First-principles data

| Formula | Symmetry | Case | Method | Remark | Result | observed |
|---|---|---|---|---|---|---|
| a free-standing (110) film of 4 cation layers cut from tetragonal (P42/nmc) Hf0.5Zr0.5O2 | - | indexed on a 3.6 × 3.6 × 5.2 Å cell, Hf and Zr in alternate planes, with 2 H2O taken up on each face per 26 Å² cell | one-shot HSE06 on r²SCAN+rVV10 orbitals and geometries | the same calculation in r2SCAN+rVV10 missed its lab check | surface energy per unit area (mean of both faces, relative to the crystal and free H2O at 0 K) -0.12 J/m^2 | - |
| aluminium (301) surface | #225 | miscut from (100), without reconstruction | r²SCAN+rVV10 on rescaled PBEsol geometries | not checked against measurements | surface energy per unit area 1.34 J/m^2 | Al (fcc, Fm-3m): mean surface energy 1.1 J/m² |
| nickel disilicide (331) surface | - | fluorite structure, unreconstructed, stoichiometric, vicinal to (111), terraces terminated by a complete Si-Ni-Si trilayer, most stable edge termination in PBEsol at mid-range chemical potentials, lowest-coordinated atom 6-fold Ni | DFT-PBEsol | not checked against measurements | surface energy per unit area 1.35 J/m^2 | - |
| a free-standing (001) film of 6 cation layers cut from antipolar orthorhombic (Pbca) HfO2 | - | indexed on a 10.0 × 5.2 × 5.0 Å cell, with 2 × (O replaced by NH) on each face per 52 Å² cell | PBEsol on r²SCAN+rVV10 geometries | not checked against measurements | surface energy per unit area (mean of both faces, relative to the crystal and free NH3 and H2O at 0 K) 2.11 J/m^2; energy with respect to the bulk monoclinic (P21/c) phase and isolated NH3 and H2O molecules at 0 K 612.7 meV per cation; parent-crystal ΔE vs. bulk monoclinic (P21/c) 42.3 meV per cation; energy of reaction of the bare film with NH3 to release H2O, per O replaced by NH (exothermic if negative) 0.549 eV | - |
| freestanding ZrO2 membrane with (001) faces and 8 cation layers, derived from the polar oIII polymorph (Pca2_1) | - | polar axis along c, 2 H2O adsorbed on each surface and 1 H⁺ transferred from the positive to the negative surface per 27 Å² cell | r²SCAN on r²SCAN+rVV10 geometries | not checked against measurements | surface energy per unit area (mean of both faces, relative to the crystal and free H2O at 0 K) -0.23 J/m^2; energy measured from the monoclinic (P21/c) bulk and a reservoir of free H2O at 0 K 2.4 meV per cation; parent-crystal ΔE vs. bulk monoclinic (P21/c) 50.0 meV per cation | - |
| iridium monosilicide (001) surface | #62 | outer planes as cut: Ir/Si/Si/Ir at depths of 0.0/0.9/1.7/2.6 Å, axes: 5.6 × 3.3 × 6.3 Å | r²SCAN+rVV10//rev-vdW-DF2 | not checked against measurements | surface energy per unit area 3.24 J/m^2 | - |
| tungsten silicide | - | (3 3 -2) face, C11b structure, unreconstructed, vicinal to (110), lowest-energy edge termination in PBEsol at midway chemical potentials, whose least coordinated atom is Si with 5 neighbours, with 1 more Si atom per period than the crystal and its terraces would have | r²SCAN+rVV10 on rescaled PBEsol geometries | not checked against measurements | surface energy per unit area (chemical potentials midway between the pure elements' limits) 2.66 J/m^2 | - |
| Rh2Si (110) surface | #62 | outer planes as cut: Si/Si/Rh/Rh at depths of 0.0/0.2/0.4/0.8 Å, axes: 5.5 × 3.9 × 7.4 Å | r²SCAN+rVV10//rev-vdW-DF2 | not checked against measurements | surface energy per unit area (at mid-range chemical potentials) 2.51 J/m^2 | - |
| suspended 3-cation-layer-thick TiO2 membrane cut parallel to the (001) plane of anatase (I41/amd) | - | before adsorption | r²SCAN on r²SCAN+rVV10 geometries | not checked against measurements | surface energy per unit area (mean of both faces) 1.17 J/m^2; vacuum-level difference ΔE_vac between the two sides (absolute value) 0.00 eV | - |
| niobium trialuminide (101) surface | #139 | outer planes as cut: Al/Nb/Al/Al at depths of 0.0/0.9/1.8/2.6 Å, axes: 3.8 × 3.8 × 8.6 Å | rev-vdW-DF2 | not checked against measurements | surface energy per unit area (at mid-range chemical potentials) 2.52 J/m^2; surface energy per unit area (Al-poor limit) 2.41 J/m^2; surface energy per unit area (Al-rich limit) 2.63 J/m^2 | - |
| free-standing θ-Al2O3(001) slab (C2/m) with 6 cation layers | - | 2 HCl adsorbed per side per 34 Å², (2×1) surface unit cell, indices of the 11.8 × 2.9 × 5.6 Å bulk cell | PBEsol on r²SCAN+rVV10 geometries | not checked against measurements | surface energy per unit area (mean of both faces, relative to the crystal and free HCl at 0 K) -0.06 J/m^2; energy above the bulk α polymorph (corundum, R-3c) plus free HCl at 0 K 84.1 meV per cation; energy of the crystal that it was cut from relative to the bulk α (corundum, R-3c) phase 94.7 meV per cation; energy of adsorption on the initially bare film, per HCl (negative when energetically favoured) -2.573 eV | - |
| a free-standing (01-11) film of 6 cation layers cut from hexagonal (P-3m1) La2O3 | - | indexed on a 3.9 × 3.9 × 6.1 Å cell, at -2% biaxial strain, bare | one-shot HSE06 on r²SCAN+rVV10 orbitals and geometries | not checked against measurements | surface energy per unit area (mean of both faces, relative to the equally strained crystal) 0.64 J/m^2; energy relative to the bulk hexagonal (P-3m1) phase without strain 189 meV per cation; energy of the equally strained crystal that it was cut from relative to the bulk hexagonal (P-3m1) phase without strain 14.3 meV per cation | - |
| C2/m β-Ga2O3 as a free-standing (-201) film of 10 cation layers | - | hkl relative to a 12.2 Å × 3.0 Å × 5.8 Å cell, unpassivated | r²SCAN+rVV10 | not checked against measurements | surface energy per unit area (mean of both faces) 1.30 J/m^2; energy relative to the bulk β (C2/m) phase 181.4 meV per cation; vacuum-level difference ΔE_vac between the two sides (absolute value) 0.00 eV | - |
| niobium disilicide (10-10) surface | #181 | outer planes as cut: Si2/Nb/Si2/Si at depths of 0.0/0.7/1.3/2.0 Å | optB88-vdW//rev-vdW-DF2 | not checked against measurements | surface energy per unit area (at mid-range chemical potentials) 2.27 J/m^2 | - |
| substrate-free GeO2 film (tetragonal rutile, P42/mnm) with (001) orientation and 3 layers of cations | - | uncovered surfaces, symmetry kept fixed | HSE06 on r²SCAN+rVV10 geometries | not checked against measurements; keeps its phase only while its symmetry is held | surface energy per unit area (mean of both faces) 2.40 J/m^2; energy relative to bulk rutile (P42/mnm) 1938.2 meV per cation; vacuum-level difference ΔE_vac between the two sides (absolute value) 0.00 eV | - |
| tantalum trialuminide (001) surface | #139 | outer planes as cut: Al2/AlTa/Al2/AlTa at depths of 0.0/2.1/4.3/6.4 Å, axes: 3.8 × 3.8 × 8.6 Å | optB88-vdW//rev-vdW-DF2 | not checked against measurements | surface energy per unit area (at mid-range chemical potentials) 1.66 J/m^2 | - |
| Al3Ni2 (0001) surface | #164 | outer planes as cut: Ni/Al/Ni/Al at depths of 0.0/0.7/1.4/2.4 Å, axes: 4.0 × 4.0 × 4.9 Å | r²SCAN+rVV10//rev-vdW-DF2 | not checked against measurements | surface energy per unit area (at mid-range chemical potentials) 3.35 J/m^2 | - |
| wurtzite ZnO (10-10) slab model (space group P63mc, 6 cation layers, no substrate) | - | 2×1 cell, with 1 × (3 O replaced by 2 N) on each face per 34 Å² cell | one-shot HSE06 on r²SCAN+rVV10 orbitals and geometries | not checked against measurements | surface energy per unit area (mean of both faces, relative to the crystal and free NH3 and H2O at 0 K) 2.96 J/m^2; energy relative to the bulk wurtzite (P63mc) phase and free NH3 and H2O at 0 K 517.6 meV per cation; reaction energy per 3 O replaced by 2 N in the bare film, consuming NH3 and releasing H2O (negative if favorable) 4.096 eV; Δ(E_vac − E_VBM) relative to the bare film (bulk VBM, mean of the two faces) -0.58 eV | - |
| wurtzite AlN (11-20) slab model (space group P63mc, 10 cation layers, no substrate) | - | 4 H2O adsorbed on each surface per 27 Å² cell | r²SCAN on r²SCAN+rVV10 geometries | the same calculation in r2SCAN+rVV10 missed its lab check | surface energy per unit area (mean of both faces, relative to the crystal and free H2O at 0 K) -2.34 J/m^2; energy of adsorption on the initially bare film, per H2O (negative when energetically favoured) -2.033 eV | - |
| nickel monoaluminide (210) surface | #221 | outer planes as cut: Ni/Al/Ni/Al at depths of 0.0/0.6/1.3/1.9 Å | RPBE//rev-vdW-DF2 | not checked against measurements | surface energy per unit area (at mid-range chemical potentials) 1.93 J/m^2 | - |
| AlCu (310) surface | #12 | outer planes as cut: Cu/Cu/Al/Al at depths of 0.0/0.3/0.6/0.7 Å, axes: 12.1 × 4.1 × 6.9 Å | r²SCAN+rVV10//rev-vdW-DF2 | not checked against measurements | surface energy per unit area (at mid-range chemical potentials) 1.88 J/m^2 | - |
| copper (320) surface | #225 | miscut from (110), without reconstruction | r²SCAN+rVV10 on rescaled PBEsol geometries | not checked against measurements | surface energy per unit area 2.17 J/m^2 | Cu (Fm-3m): mean surface energy 1.725 J/m² |
| nickel monosilicide (001) surface | #62 | outer planes as cut: Ni/Ni/Si/Si at depths of 0.0/0.7/1.3/2.2 Å, axes: 5.2 × 3.4 × 5.6 Å | optB88-vdW//rev-vdW-DF2 | not checked against measurements | surface energy per unit area (at mid-range chemical potentials) 2.67 J/m^2 | - |
| substrate-free SnO2 film (tetragonal rutile, P42/mnm) with (100) orientation and 6 layers of cations | - | before adsorption | PBEsol on r²SCAN+rVV10 geometries | not checked against measurements | surface energy per unit area (mean of both faces) 1.27 J/m^2; energy relative to bulk rutile (P42/mnm) 400.7 meV per cation; vacuum-level difference ΔE_vac between the two sides (absolute value) 0.00 eV | - |